First-principles data

According to r²SCAN, TiSi$_4$C$_5$ (space group #82) has a lowest optical phonon at the zone centre (negative if imaginary) of 297.6 cm⁻¹, a mean lattice thermal conductivity at 300 K of 125.5 W/(m K), a lattice thermal conductivity across the c axis at 300 K of 123.9 W/(m K), a lattice thermal conductivity along the c axis at 300 K of 128.6 W/(m K) and a mean lattice thermal conductivity at 300 K with a single isotope of each element of 136.1 W/(m K).
At the PET-OMAD-S (machine-learned potential) level, TaNbAsP (space group #25) shows a lowest optical phonon at the zone centre (negative if imaginary) of 63.24 cm⁻¹.
According to PET-MAD-S 1.6 (machine-learned potential), Hg4S3Se (space group I4/mmm) (on the lattice of Cd4S3Se) has a lowest optical phonon at the zone centre (negative if imaginary) of 43.13 cm⁻¹.
At the r²SCAN level, Cd$_7$S$_2$Se$_3$Te$_2$ (space group #160) shows a lattice constant a of 4.369 Å, a lattice constant c of 75.05 Å, a density of 5.394 g/cm³ and a mean distance to the nearest neighbour of 2.635 Å.